DFT results

MS1 gives Bi2ScAlO6 (No. 146) a mixing energy relative to BiAlO3 and BiScO3 in the R3c structure of 8.982 meV/atom.